* supported 3-atom Ag cluster on hydroxylated m-HfO2(-111) bearing 2.3 terminal and 2.3 bridging OH groups per square nanometre, without surface reaction: r²SCAN+rVV10 (remark: this method missed its lab check) heaped or upright minus flat-lying energy difference 0.33 eV
* In_4/RuAl(110) (clean surface), without surface reaction: GGA-PBEsol (remark: the same calculation in r2SCAN+rVV10 missed its lab check; a larger cell may hold a lower, longer shape) heaped or upright minus flat-lying energy difference 0.80 eV
* Mg_5/TaC(100) (clean surface), without surface reaction: r²SCAN+rVV10 (remark: this method missed its lab check; a larger cell may hold a lower, longer shape) heaped or upright minus flat-lying energy difference 0.68 eV
* 3-atom platinum nucleus on the surface of monolayer MoTe2, without surface reaction: GGA-PBEsol (remark: the same calculation in r2SCAN+rVV10 missed its lab check) heaped or upright minus flat-lying energy difference 0.20 eV
* supported Re cluster (6 atoms) on clean TiO2(110) in the rutile structure, without surface reaction: HSE06+D3(BJ)//r²SCAN+rVV10 (remark: the same calculation in r2SCAN+rVV10 missed its lab check; the program warned about an electronic state; depends on the slab's thickness) heaped or upright minus flat-lying energy difference -1.81 eV
* a 6-atom Zn cluster on β-Si3N4(10-10) with 4.5 NH2 and 4.5 NH per nm², unreacted with the surface: GGA-PBEsol (remark: the same calculation in r2SCAN+rVV10 missed its lab check; a lower structure may have been missed; the flat form may be barely stable, or a saddle) heaped or upright minus flat-lying energy difference -1.83 eV
* Au_2/InP(110) (clean surface), without surface reaction: HSE06+D3(BJ)//r²SCAN+rVV10 (remark: the same calculation in r2SCAN+rVV10 missed its lab check) heaped or upright minus flat-lying energy difference 1.69 eV
* 6-atom Zn cluster on TiN(111) capped by 1 ML F occupying the N sites of the following layer, without surface reaction: GGA-PBEsol (remark: the same calculation in r2SCAN+rVV10 missed its lab check; a larger cell may hold a lower, longer shape; an idealized termination) heaped or upright minus flat-lying energy difference -0.36 eV
* a 2-atom Re cluster on Si(111), with one CH3 on each top Si atom, unreacted with the surface: r²SCAN+rVV10 (remark: this method missed its lab check; rests on an intact structure that is metastable against reacting with the surface) heaped or upright minus flat-lying energy difference 0.08 eV
* a 5-atom Bi cluster on hydroxylated α-Al2O3(0001), with 15.3 bridging OH per nm², unreacted with the surface: rev-vdW-DF2 (remark: the same calculation in r2SCAN+rVV10 missed its lab check; the flat form isn't level) heaped or upright minus flat-lying energy difference -0.77 eV
* adsorbed Sb4 cluster on the basal plane of monolayer 1T-PtSe2, without surface reaction: GGA-PBEsol (remark: the same calculation in r2SCAN+rVV10 missed its lab check) heaped or upright minus flat-lying energy difference -1.35 eV
* cluster of 4 Zn atoms on Rh(111), without surface reaction: r²SCAN+rVV10 (remark: this method missed its lab check; a larger cell may hold a lower, longer shape; the slab's magnetism may be an artefact) heaped or upright minus flat-lying energy difference 1.22 eV